Formula	Space group	System	Functional	Seebeck coefficient α with DOS-proportional scattering at an n-type doping level of 10²¹ cm⁻³ and 600 K [uV/K]	Seebeck coefficient at 600 K and a hole concentration of 10²¹ cm⁻³ with a scattering rate proportional to the density of states [uV/K]
Li3N	P6/mmm	-	Boltzmann transport with scattering in proportion to the density of states (r²SCAN's bands fitted to HSE06's, with spin-orbit coupling)	-35	97
CoPTe	#198	temperature: 600, bands: hse06, doping: 21	Boltzmann transport with scattering in proportion to the density of states (r²SCAN's bands fitted to HSE06's, with spin-orbit coupling)	-129	44
LiCuO	I4/mmm	temperature: 600, bands: hse06, doping: 21	Boltzmann transport with scattering in proportion to the density of states (r²SCAN's bands fitted to HSE06's, with spin-orbit coupling)	-20	60
As4S3	R3m	temperature: 600, bands: hse06, doping: 21	Boltzmann transport with scattering in proportion to the density of states (r²SCAN's bands fitted to HSE06's, with spin-orbit coupling)	-33	91